Simulation summary

formula, space group, case, theory, remark, result
Hg₂As₃Br, C2/c, "Ga incorporated on the Hg sublattice, sublattice concentration 1/12", PBEsol, -, calculated widest gap near the Fermi level 0.808 eV; calculated gap between filled and empty levels 0.000 eV
BaRu₂BP, I4mm, "neutral vacancy on the B sublattice, 25-atom host supercell", r2SCAN, -, density of states within about 0.4 eV of the Fermi level 0.521 states/eV per atom
MgCdHg₂S₄, I4̄2m, -, PBEsol, doubtful, static permittivity 13.8
FePd₆Zn₅, C2/m, "(100) surface plane, 19.6 Å thick layer", HISS, -, calculated band gap 0.00 eV
NbWS₃Se, Pm, "nanosheet, 2L", r2SCAN+rVV10, doubtful, work function 5.79 eV
AlNbCN, P3m1, "(112̄0) surface plane, 4.8 Å thick layer", HSE06, doubtful: it includes the strain energy of another functional's geometry, surface energy 1.62 J/m²
Ru2CoAg, P3m1, "(11-20) surface, 4.0 Å film", PBEsol, -, density of states within about 0.2 eV of the Fermi level 1.319 states/eV per atom; spin polarisation near the Fermi level -19.36 %; largest spin moment on one atom 1.776 μB
Cr4Ni, Fmmm, "(001) surface, 9.9 Å film", PET-OMat-S (machine-learned potential), -, surface energy 3.19 J/m²
ZrPt₆Zn₅, C2/m, "neutral Zr on the Pt site (next to 4 Pt, 7 Zn and 1 Zr), 36-atom simulation cell, with respect to the elemental phases", AM05, doubtful: it includes the strain energy of another functional's geometry, defect formation energy 0.86 eV
La₂RuN₃, Immm, "neutral vacancy on the N sublattice (next to 2 Ru), 30-atom simulation cell, with respect to the elemental phases", PBEsol, -, defect formation energy 1.57 eV
CuPbF₆, P1̄, "Au incorporated on the Cu sublattice, sublattice concentration 1/4", r2SCAN+rVV10, "doubtful: the run may have ended in a false, metastable or unconverged electronic or spin state", net spin moment of the cell 2 μB
MgSb2F8, -, "neutral F vacancy (site 1 of 3) in a sheet, 33-atom cell, from the pure elements", PBEsol, -, defect formation energy 4.76 eV